Relaxed structures from a DFT study of Ga on Al's site near the interface of amorphous Al2O3 on amorphous InGaZnO4

They can include metastable forms and reference structures, such as a clean host or a free molecule. Learned potentials proposed many of the starting structures, and made any amorphous part.

A periodic cell (Al51Ga21In20O158Zn20, charge +1, net moment 1 μB), relaxed in r2SCAN:
270
Lattice="11 0 0 0 11 0 0 0 25.6374" pbc="T T T"
Ga 8.306 3.758 0.312
O 7.583 9.479 0.262
O 0.275 9.931 0.253
In 2.577 3.953 0.491
O 5.68 7.174 0.621
Zn 6.95 0.258 0.692
Zn 3.552 0.549 0.688
Ga 5.689 5.299 1.071
O 8.969 5.339 1.093
In 3.566 7.513 1.104
In 9.421 9.099 1.076
O 5.85 3.241 1.177
In 10.947 6.15 1.181
O 1.371 7.734 1.164
O 3.835 5.383 1.341
O 3.083 2.215 1.649
O 9.089 2.674 1.612
Zn 10.992 2.907 1.646
O 3.34 9.828 1.613
O 0.415 0.984 1.751
Zn 1.464 9.661 1.854
O 0.926 4.484 2.2
O 5.823 0.3 2.364
O 8.787 10.628 2.466
Ga 5.79 2.134 2.577
O 9.63 7.554 2.557
O 6.391 5.577 2.861
Zn 8.44 5.825 2.947
Ga 10.36 0.329 3.089
O 4.297 7.712 3.098
Ga 2.832 2.047 3.444
Zn 8.846 2.903 3.507
O 0.385 9.749 3.505
In 4.268 9.9 3.5
O 1.036 6.734 3.734
O 7.153 2.118 3.827
O 4.585 2.71 3.89
Zn 4.966 4.721 3.953
Ga 1.326 4.89 3.986
Ga 10.723 8.003 3.988
In 7.361 10.941 4.122
O 2.91 0.389 4.177
O 9.346 4.574 4.262
Zn 2.861 7.14 4.272
In 6.03 7.339 4.293
O 1.634 3.025 4.395
O 10.105 1.499 4.489
O 6.015 9.405 4.485
O 3.193 5.213 4.58
O 7.919 6.917 5.013
Zn 1.594 10.221 5.025
O 2.941 8.857 5.121
Ga 5.698 2.454 5.496
O 6.146 4.266 5.529
O 8.752 10.079 5.464
Zn 0.118 2.985 5.683
O 10.644 8.157 5.795
O 6.568 0.924 5.937
O 0.835 4.929 5.913
In 8.263 5.01 5.96
O 5.046 6.845 6.122
In 2.782 4.084 6.398
In 9.755 0.571 6.454
O 4.125 2.366 6.597
In 8.646 8.258 6.587
Zn 0.261 6.55 6.74
O 0.817 10.787 6.721
In 3.861 8.31 6.919
O 9.718 2.651 7.044
Zn 2.71 0.962 7.085
O 1.486 2.576 7.227
Zn 5.631 5.398 7.341
O 4.121 10.417 7.292
O 9.379 6.316 7.402
O 1.729 7.698 7.595
In 6.321 10.831 7.642
O 7.407 4.427 7.782
O 7.026 8.834 7.797
Ga 0.793 9.306 7.854
O 8.409 0.428 8.099
O 3.982 4.537 8.076
In 8.049 2.55 8.484
Ga 4.38 2.717 8.558
O 10.1 9.065 8.609
O 6.043 1.885 8.656
In 0.196 3.064 8.821
Zn 8.479 5.527 9.022
O 4.17 8.334 9.034
O 3.296 1.179 9.109
O 5.939 6.126 9.237
Ga 3.845 10.236 9.191
O 1.927 9.781 9.323
O 10.917 1.136 9.565
Zn 2.249 7.654 9.556
In 6.287 8.164 9.642
O 9.372 3.801 9.679
O 5.661 10.386 9.792
In 9.341 10.892 9.911
Zn 1.62 0.534 10.104
O 1.588 3.906 10.124
Ga 9.98 7.903 10.114
O 8.311 7.081 10.223
Ga 4.681 5.283 10.261
O 4.49 3.424 10.391
O 0.496 6.948 10.357
Zn 6.068 1.229 10.544
O 8.023 1.431 10.563
O 3.194 6.412 10.725
Ga 2.859 3.007 11.227
O 9.77 9.382 11.278
In 1.341 5.449 11.592
O 2.214 1.368 11.705
In 9.027 2.83 11.686
O 3.369 9.332 11.825
Zn 7.509 6.289 11.95
Ga 4.239 7.502 11.945
O 5.895 8.481 11.943
O 5.43 5.911 11.963
O 5.186 1.209 12.229
O 10.876 3.387 12.373
O 8.152 4.569 12.412
Zn 4.974 10.315 12.388
O 2.813 4.238 12.579
O 10.188 1.157 12.769
Ga 1.032 1.208 13.079
Ga 9.79 8.9 13.057
O 8.29 7.746 13.191
Ga 2.277 9.057 13.317
Zn 4.383 4.9 13.407
O 0.536 8.197 13.355
O 0.409 5.514 13.494
O 3.257 7.286 13.461
Ga 5.917 2.015 13.672
O 7.782 2.153 13.671
Ga 6.685 8.434 13.757
O 1.513 10.673 13.932
O 5.886 3.822 13.992
Al 7.75 4.048 14.051
O 6.238 10.186 14.053
Al 0.064 3.906 14.152
O 1.061 2.458 14.361
O 9.519 9.956 14.522
Al 0.594 6.875 14.558
In 9.299 1.095 14.803
O 9.409 3.691 14.865
O 7.483 5.563 15.025
O 3.112 9.174 15.083
O 5.751 7.59 15.205
O 4.148 5.669 15.336
Al 3.635 7.458 15.298
O 5.336 1.446 15.373
O 10.185 7.198 15.543
O 1.95 6.691 15.617
Al 1.965 10.38 15.689
Al 6.181 10.915 15.664
Al 5.848 5.681 15.823
O 3.093 3.375 15.852
O 0.667 4.248 15.996
Al 9.847 8.957 15.969
Al 1.441 2.486 16.109
Al 2.47 5.017 16.069
Al 8.629 6.478 16.069
O 7.831 0.293 16.206
O 2.268 0.959 16.317
O 8.212 8.26 16.336
Al 4.615 2.74 16.434
O 0.452 9.632 16.385
O 10.552 1.848 16.483
Al 9.798 3.528 16.693
O 5.763 4.091 16.776
O 5.524 9.727 16.78
Al 6.541 8.223 16.922
O 8.078 2.765 17.246
O 8.934 5.11 17.183
O 6.696 6.394 17.34
O 3.934 7.622 17.264
Al 7.294 4.283 17.632
O 2.716 10.11 17.674
Al 7.9 1.108 17.785
O 2.495 5.198 17.835
Al 4.186 9.268 17.834
O 4.302 1.907 17.942
O 1.549 2.575 18.054
Al 0.966 9.556 18.11
Al 2.637 1.018 18.161
Al 2.736 6.847 18.349
O 10.324 3.493 18.5
O 6.483 0.497 18.641
Al 10.891 1.769 18.646
O 1.374 7.912 18.559
O 10.213 9.082 18.638
Al 1.163 4.287 18.674
O 6.76 8.489 18.702
O 0.888 0.204 18.826
O 9.329 0.789 18.761
O 0.122 5.723 18.91
Al 7.218 6.776 19.14
Al 9.463 5.025 19.234
O 7.484 4.714 19.331
O 8.95 6.811 19.322
Al 10.699 7.418 19.295
Al 5.116 1.475 19.489
O 4.556 9.312 19.611
Al 9.474 10.29 19.69
Al 6.38 9.947 19.795
O 3.341 0.838 19.896
O 3.48 6.706 19.942
O 5.962 6.364 20.326
O 0.458 1.922 20.446
O 1.889 4.233 20.359
O 6.006 2.771 20.45
O 7.984 10.162 20.527
Al 0.972 0.205 20.728
Al 4.863 7.739 20.721
Al 6.161 4.599 20.784
O 2.026 9.743 20.83
O 5.57 0.319 20.887
O 9.783 4.692 20.962
O 0.097 7.458 21.024
Al 3.742 10.402 20.97
Al 2.966 5.46 21.072
O 10.432 10.403 21.115
Al 1.309 2.989 21.496
O 6.208 8.746 21.458
O 4.391 4.536 21.609
Al 6.609 1.637 21.82
Al 0.07 5.77 21.84
Al 1.639 8.176 21.773
O 3.609 8.308 21.934
O 1.852 6.293 22.163
Al 7.583 9.602 22.154
O 8.273 2.332 22.255
O 7.198 4.843 22.295
Al 8.871 4.173 22.396
O 1.014 0.478 22.541
O 2.708 2.453 22.509
O 0.469 3.989 22.654
O 3.869 10.92 22.775
Al 4.159 3.366 22.92
Al 10.608 10.254 22.892
O 6.999 0.105 23.013
O 9.059 9.077 23.008
O 5.617 2.379 23.131
O 9.799 5.935 23.115
Al 2.482 0.855 23.32
O 0.768 8.865 23.288
O 5.012 6.346 23.53
Ga 4.144 7.903 23.626
Al 6.596 5.75 23.703
Al 9.281 7.462 23.776
Al 5.358 10.856 23.753
Al 8.705 1.717 23.879
O 10.008 0.539 24.201
O 9.32 3.538 24.206
O 7.575 7.165 24.197
Al 0.101 3.955 24.343
O 5.42 9.159 24.272
O 4.071 3.485 24.688
O 2.804 8.061 24.827
O 2.151 0.546 24.981
Al 5.723 2.653 25.027
Al 1.024 8.409 25.033
O 6.705 4.602 25.093
O 5.202 0.825 25.249
O 7.509 1.954 25.192
O 0.998 5.167 25.23
O 10.262 7.675 25.246
Al 6.58 8.23 25.224
O 0.593 2.596 25.355
Al 0.448 0.762 25.514

A periodic cell (Al51Ga21In20O158Zn20), relaxed in HSE06:
270
Lattice="11 0 0 0 11 0 0 0 25.6374" pbc="T T T"
O 7.59 9.461 0.247
O 0.256 9.912 0.233
Ga 8.309 3.749 0.3
In 2.587 3.948 0.482
Zn 6.905 0.225 0.649
O 5.678 7.185 0.607
Zn 3.543 0.545 0.664
Ga 5.684 5.307 1.062
O 8.981 5.327 1.074
In 10.951 6.128 1.148
In 3.563 7.514 1.084
O 1.365 7.715 1.131
In 9.416 9.072 1.071
O 5.838 3.225 1.171
O 3.832 5.394 1.288
O 3.057 2.209 1.633
O 9.084 2.684 1.614
Zn 10.994 2.885 1.619
O 3.339 9.812 1.588
O 0.391 0.955 1.727
Zn 1.461 9.649 1.824
O 0.918 4.474 2.186
O 5.81 0.287 2.318
O 9.655 7.525 2.533
O 8.814 10.561 2.501
Ga 5.817 2.106 2.565
O 6.38 5.576 2.85
Zn 8.44 5.794 2.93
Ga 10.379 0.291 3.095
O 4.298 7.701 3.077
Ga 2.852 2.021 3.433
Zn 8.856 2.856 3.522
O 0.415 9.72 3.495
In 4.276 9.882 3.465
O 1.079 6.714 3.718
O 7.168 2.047 3.816
O 4.608 2.664 3.879
Zn 5.005 4.674 3.977
Ga 1.36 4.87 3.968
Ga 10.756 7.968 3.956
O 2.909 0.348 4.127
In 7.39 10.907 4.14
O 9.297 4.551 4.264
Zn 2.895 7.112 4.283
In 6.018 7.332 4.295
O 1.648 3.004 4.365
O 6.033 9.388 4.403
O 10.121 1.456 4.492
O 3.22 5.175 4.568
O 7.891 6.907 5.023
Zn 1.617 10.177 5.036
O 2.981 8.831 5.133
Ga 5.703 2.404 5.508
O 6.173 4.206 5.527
O 8.75 10.075 5.519
Zn 0.134 2.957 5.678
O 10.628 8.112 5.748
O 6.571 0.875 5.943
O 0.861 4.909 5.888
In 8.244 5.011 5.959
O 5.051 6.84 6.126
In 2.792 4.035 6.376
In 9.776 0.54 6.501
O 4.139 2.324 6.588
In 8.658 8.233 6.583
Zn 0.282 6.54 6.723
O 0.827 10.738 6.729
In 3.871 8.3 6.942
O 9.736 2.601 7.044
Zn 2.744 0.941 7.12
O 1.496 2.537 7.192
O 4.156 10.396 7.304
Zn 5.633 5.399 7.388
O 9.395 6.308 7.374
O 1.734 7.697 7.616
In 6.373 10.823 7.677
O 7.432 4.436 7.789
O 7.058 8.818 7.815
Ga 0.821 9.31 7.923
O 3.989 4.497 8.006
O 8.44 0.425 8.16
In 8.09 2.561 8.516
Ga 4.415 2.721 8.563
O 6.084 1.895 8.66
O 10.134 9.06 8.652
In 0.246 3.021 8.817
Zn 8.56 5.513 9.017
O 4.2 8.331 9.035
O 3.337 1.171 9.119
Ga 3.889 10.225 9.197
O 5.914 6.114 9.28
O 1.977 9.772 9.354
O 10.969 1.095 9.553
O 9.442 3.794 9.64
Zn 2.252 7.598 9.585
In 6.297 8.141 9.65
O 5.702 10.387 9.792
O 1.663 3.902 10.022
In 9.368 10.93 9.997
Zn 1.67 0.514 10.147
O 8.327 7.059 10.229
Ga 9.986 7.909 10.153
O 4.512 3.44 10.377
Ga 4.698 5.298 10.372
O 0.484 6.927 10.402
Zn 6.139 1.244 10.561
O 8.091 1.505 10.596
O 3.217 6.431 10.771
Ga 2.863 3.027 11.194
O 9.744 9.375 11.315
In 1.188 5.328 11.613
O 2.178 1.421 11.723
In 9.195 2.846 11.743
O 3.381 9.365 11.864
O 5.441 5.935 12.033
Zn 7.542 6.27 11.976
Ga 4.222 7.521 11.989
O 5.892 8.486 11.956
O 5.254 1.219 12.245
O 10.944 3.697 12.268
O 8.113 4.515 12.402
Zn 4.992 10.333 12.42
O 2.839 4.266 12.52
O 10.132 1.09 12.799
Ga 0.953 1.269 13.075
Ga 9.792 8.936 13.113
O 8.296 7.754 13.215
Zn 4.353 4.9 13.441
O 0.542 8.279 13.437
Ga 2.286 9.114 13.35
O 3.267 7.357 13.525
Ga 5.936 2.038 13.703
O 0.598 5.614 13.656
O 7.786 2.182 13.788
Ga 6.685 8.434 13.767
O 1.537 10.751 13.935
O 5.874 3.84 14.03
Al 0.063 3.998 14.055
Al 7.757 4.054 14.065
O 6.246 10.183 14.078
O 1.02 2.542 14.346
O 9.486 9.935 14.601
Al 0.651 6.981 14.664
In 9.306 1.066 14.795
O 9.448 3.814 14.845
O 7.475 5.574 15.043
O 3.11 9.228 15.125
O 5.748 7.601 15.224
Al 3.649 7.504 15.336
O 5.319 1.448 15.385
O 4.132 5.696 15.356
O 10.202 7.234 15.615
Al 1.949 10.436 15.678
Al 6.188 10.928 15.677
Al 5.836 5.677 15.826
O 1.98 6.772 15.758
O 3.081 3.404 15.854
Al 1.413 2.528 16.096
O 0.674 4.269 16.12
Al 2.458 5.048 16.098
Al 8.639 6.489 16.064
Al 9.832 8.971 16.057
O 7.826 0.313 16.224
O 2.246 1.002 16.326
Al 4.6 2.755 16.43
O 8.193 8.245 16.375
O 0.462 9.662 16.389
O 10.534 1.875 16.46
Al 9.833 3.576 16.664
O 5.753 4.094 16.784
O 5.536 9.747 16.796
Al 6.511 8.21 16.932
O 8.083 2.804 17.24
O 8.934 5.139 17.198
O 3.965 7.664 17.291
O 6.663 6.383 17.36
Al 7.292 4.315 17.621
O 2.721 10.16 17.698
Al 7.9 1.151 17.777
Al 4.187 9.313 17.835
O 4.294 1.928 17.943
O 2.525 5.213 17.866
O 1.538 2.58 18.073
Al 0.979 9.582 18.101
Al 2.631 1.053 18.159
Al 2.733 6.879 18.327
O 10.319 3.513 18.5
O 6.486 0.531 18.647
Al 10.886 1.794 18.645
Al 1.146 4.31 18.627
O 1.375 7.946 18.573
O 10.194 9.095 18.583
O 6.727 8.484 18.715
O 0.865 0.213 18.836
O 9.324 0.815 18.756
O 0.114 5.75 18.889
Al 7.207 6.775 19.14
Al 9.459 5.047 19.211
O 7.47 4.736 19.329
O 8.941 6.83 19.325
Al 10.69 7.436 19.277
Al 5.114 1.498 19.481
O 4.55 9.351 19.614
Al 9.479 10.307 19.659
Al 6.377 9.967 19.785
O 3.339 0.87 19.896
O 3.481 6.732 19.927
O 1.866 4.255 20.34
O 5.96 6.381 20.347
O 5.995 2.795 20.449
O 0.446 1.926 20.452
O 7.989 10.164 20.499
Al 0.96 0.213 20.722
Al 4.859 7.765 20.701
Al 6.156 4.617 20.782
O 2.03 9.762 20.833
O 5.573 0.347 20.883
O 9.775 4.708 20.941
Al 2.956 5.476 21.037
O 0.091 7.474 21.005
Al 3.737 10.435 20.95
O 10.427 10.393 21.095
O 6.197 8.78 21.448
Al 1.302 3.011 21.471
O 4.372 4.55 21.604
Al 6.604 1.663 21.805
Al 0.062 5.78 21.806
Al 1.639 8.181 21.752
O 3.603 8.3 21.926
O 1.839 6.3 22.133
Al 7.584 9.619 22.127
O 8.268 2.346 22.241
O 7.195 4.846 22.296
Al 8.876 4.192 22.382
O 0.997 0.47 22.535
O 2.688 2.461 22.501
O 0.449 3.992 22.634
O 3.859 10.933 22.755
Al 4.147 3.368 22.905
Al 10.601 10.246 22.873
O 7.006 0.12 22.995
O 9.049 9.076 22.985
O 5.608 2.386 23.119
O 9.79 5.942 23.084
Al 2.465 0.858 23.302
O 0.757 8.857 23.271
O 5.02 6.355 23.551
Ga 4.143 7.906 23.613
Al 6.594 5.746 23.705
Al 5.357 10.864 23.711
Al 9.278 7.464 23.752
Al 8.692 1.718 23.857
O 9.989 0.531 24.176
O 9.315 3.54 24.192
O 7.577 7.162 24.182
O 5.423 9.169 24.247
Al 0.099 3.927 24.322
O 4.065 3.476 24.673
O 2.801 8.062 24.812
O 2.136 0.533 24.96
Al 5.717 2.65 25.017
Al 1.016 8.4 25.013
O 6.701 4.606 25.101
O 5.193 0.82 25.213
O 7.503 1.957 25.173
O 1.001 5.123 25.22
O 10.256 7.664 25.223
Al 6.575 8.226 25.197
O 0.568 2.566 25.33
Al 0.429 0.741 25.491

A periodic cell (Al51Ga21In20O158Zn20), relaxed in HSE06:
270
Lattice="11 0 0 0 11 0 0 0 25.6374" pbc="T T T"
O 0.219 9.896 0.212
Ga 8.344 3.657 0.265
O 7.555 9.449 0.295
In 2.555 3.942 0.441
O 5.533 7.18 0.357
Zn 6.796 0.185 0.644
Zn 3.52 0.555 0.641
Ga 5.653 5.33 0.983
O 8.888 5.284 1.013
In 10.89 6.103 1.119
In 3.501 7.506 1.09
O 1.328 7.701 1.107
In 9.397 9.064 1.079
O 5.884 3.279 1.166
O 3.802 5.385 1.258
O 3.051 2.231 1.614
O 9.122 2.64 1.615
Zn 0.028 2.854 1.627
O 3.316 9.82 1.572
O 0.401 0.918 1.715
Zn 1.438 9.677 1.797
O 0.875 4.487 2.182
O 5.77 0.312 2.325
Ga 5.821 2.134 2.547
O 9.641 7.482 2.511
O 8.805 10.54 2.516
O 6.345 5.653 2.773
Zn 8.389 5.765 2.877
O 4.3 7.716 3.046
Ga 10.368 0.285 3.086
Ga 2.851 2.038 3.417
In 4.255 9.902 3.45
Zn 8.87 2.856 3.514
O 0.401 9.706 3.478
O 1.096 6.731 3.708
O 7.172 2.056 3.795
O 4.606 2.688 3.854
Zn 5.004 4.702 3.923
Ga 10.746 7.952 3.933
Ga 1.357 4.888 3.951
O 2.887 0.365 4.112
In 7.379 10.923 4.143
O 9.263 4.574 4.226
O 1.643 3.021 4.344
Zn 2.907 7.125 4.283
In 6.007 7.36 4.295
O 6.011 9.414 4.396
O 10.128 1.459 4.478
O 3.222 5.187 4.543
O 7.866 6.932 5.03
Zn 1.6 10.18 5.02
O 2.983 8.851 5.114
Ga 5.699 2.435 5.49
O 6.172 4.236 5.475
O 8.734 10.089 5.522
Zn 0.148 2.967 5.677
O 10.61 8.113 5.723
O 6.569 0.909 5.938
O 0.862 4.927 5.872
In 8.236 5.032 5.938
O 5.028 6.863 6.116
In 2.796 4.058 6.361
In 9.776 0.555 6.485
O 4.14 2.346 6.573
In 8.651 8.245 6.58
Zn 0.28 6.56 6.713
O 0.821 10.749 6.718
In 3.86 8.331 6.936
O 9.737 2.614 7.022
Zn 2.742 0.966 7.116
O 1.498 2.557 7.185
O 4.147 10.425 7.294
Zn 5.627 5.434 7.385
O 9.393 6.318 7.362
O 1.73 7.728 7.608
In 6.373 10.844 7.669
O 7.418 4.452 7.763
O 7.056 8.837 7.819
Ga 0.823 9.339 7.933
O 3.993 4.516 7.988
O 8.442 0.442 8.144
In 8.088 2.574 8.49
Ga 4.419 2.746 8.556
O 6.087 1.912 8.655
O 10.135 9.077 8.656
In 0.254 3.033 8.825
Zn 8.553 5.524 9.001
O 4.195 8.361 9.026
O 3.333 1.2 9.123
Ga 3.888 10.259 9.188
O 5.915 6.137 9.277
O 1.979 9.801 9.36
O 10.975 1.106 9.559
O 9.43 3.796 9.614
Zn 2.269 7.63 9.582
In 6.291 8.164 9.659
O 5.698 10.413 9.78
O 1.696 3.913 10
In 9.376 10.923 9.969
Zn 1.67 0.531 10.185
O 8.34 7.062 10.224
Ga 9.993 7.916 10.157
O 4.53 3.458 10.367
Ga 4.716 5.315 10.389
O 0.504 6.948 10.389
Zn 6.141 1.257 10.562
O 8.097 1.486 10.593
O 3.231 6.457 10.771
Ga 2.882 3.034 11.188
O 9.767 9.387 11.317
In 1.239 5.361 11.589
In 9.188 2.829 11.728
O 2.188 1.441 11.755
O 5.896 8.507 11.939
O 3.38 9.38 11.894
O 5.46 5.952 12.037
Zn 7.557 6.269 11.977
Ga 4.232 7.542 12.003
O 10.954 3.711 12.161
O 5.267 1.241 12.252
O 8.146 4.517 12.404
Zn 4.989 10.355 12.437
O 2.868 4.289 12.498
O 10.17 1.154 12.856
Ga 0.996 1.296 13.147
Ga 9.808 8.927 13.115
O 8.301 7.762 13.198
O 0.559 8.265 13.442
Ga 2.292 9.12 13.385
Zn 4.354 4.93 13.467
O 3.292 7.346 13.539
O 0.604 5.595 13.648
Ga 5.942 2.062 13.717
O 7.798 2.196 13.81
Ga 6.693 8.438 13.764
Al 0.022 3.985 13.91
O 5.89 3.865 14.018
O 1.545 10.762 13.985
Al 7.779 4.063 14.07
O 6.249 10.19 14.064
O 1.059 2.647 14.366
O 9.51 9.928 14.601
Al 0.664 6.957 14.667
In 9.305 1.057 14.824
O 9.502 3.847 14.838
O 7.49 5.574 15.041
O 3.115 9.218 15.139
O 5.764 7.604 15.217
O 5.321 1.455 15.391
O 4.158 5.698 15.389
Al 3.661 7.5 15.363
O 10.209 7.213 15.607
Al 1.966 10.423 15.74
Al 6.184 10.928 15.668
Al 5.86 5.663 15.841
O 1.994 6.751 15.75
O 3.094 3.418 15.909
Al 1.424 2.544 16.139
Al 8.646 6.478 16.082
Al 9.85 8.951 16.053
O 7.824 0.283 16.221
Al 2.508 5.071 16.184
O 2.253 1.011 16.339
O 10.557 1.874 16.432
O 0.727 4.272 16.415
O 8.208 8.239 16.371
O 0.473 9.627 16.422
Al 4.6 2.734 16.475
Al 9.866 3.571 16.678
O 5.769 4.073 16.794
O 5.534 9.747 16.773
Al 6.517 8.219 16.923
O 8.097 2.756 17.193
O 8.932 5.109 17.189
O 3.997 7.67 17.332
O 6.68 6.384 17.355
Al 7.32 4.257 17.613
O 2.715 10.141 17.68
Al 7.889 1.119 17.779
O 2.616 5.249 17.948
Al 4.213 9.333 17.861
O 4.284 1.891 17.977
O 1.54 2.539 18.134
Al 1.002 9.535 18.145
Al 2.621 1.028 18.197
O 10.277 3.467 18.526
Al 1.133 4.319 18.511
Al 2.854 6.891 18.471
O 1.43 7.902 18.639
O 10.222 9.046 18.605
O 6.481 0.519 18.663
O 9.324 0.769 18.737
Al 10.879 1.776 18.677
O 6.749 8.493 18.696
O 0.857 0.189 18.846
O 0.09 5.721 18.869
Al 7.212 6.803 19.115
Al 9.449 5.005 19.23
O 7.503 4.651 19.317
O 8.935 6.796 19.324
Al 10.695 7.39 19.279
Al 5.094 1.422 19.514
O 4.567 9.459 19.59
Al 9.464 10.262 19.645
Al 6.345 9.918 19.811
O 3.341 0.808 19.948
O 3.569 6.711 20.091
O 1.83 4.255 20.326
O 6.044 6.323 20.348
O 5.966 2.792 20.42
O 0.393 1.892 20.484
O 7.981 10.116 20.486
Al 0.906 0.187 20.73
Al 6.211 4.572 20.726
O 1.914 9.706 20.773
O 5.68 0.357 20.96
O 9.764 4.687 20.965
O 0.056 7.427 21.015
Al 3.642 10.269 20.955
Al 2.934 5.414 21.079
O 10.368 10.382 21.108
Al 4.975 7.497 21.164
Al 1.262 3.013 21.44
O 6.221 8.773 21.491
Al 6.643 1.701 21.718
O 4.366 4.497 21.651
Al 1.589 8.151 21.736
Al 0.051 5.751 21.819
O 3.563 8.486 21.916
Al 7.61 9.636 22.131
O 8.255 2.37 22.21
O 1.838 6.304 22.154
O 7.166 4.819 22.282
Al 8.86 4.191 22.414
O 0.967 0.397 22.544
O 2.626 2.416 22.477
O 0.463 3.998 22.639
O 3.835 10.942 22.744
Al 4.115 3.25 22.857
Al 10.575 10.207 22.876
O 5.095 6.727 22.968
O 9.04 9.054 23.007
O 7.178 0.181 23.068
O 5.553 2.204 23.094
O 9.766 5.925 23.093
Al 2.426 0.823 23.287
O 0.726 8.813 23.27
Al 5.388 0.101 23.616
Al 6.488 5.821 23.577
Ga 4.117 8.188 23.624
Al 8.544 1.539 23.774
Al 9.242 7.436 23.753
O 7.521 7.173 24.148
O 9.949 0.502 24.17
O 9.296 3.545 24.183
O 5.459 9.351 24.216
Al 0.066 3.903 24.312
O 4.033 3.46 24.616
O 2.787 8.077 24.809
O 2.107 0.513 24.952
Al 5.705 2.73 25.018
O 6.48 4.651 24.952
Al 0.978 8.382 25.007
Al 6.549 8.293 25.131
O 5.186 0.886 25.235
O 7.476 2.016 25.15
O 0.965 5.112 25.21
O 10.207 7.643 25.233
O 0.562 2.553 25.325
Al 0.392 0.728 25.465
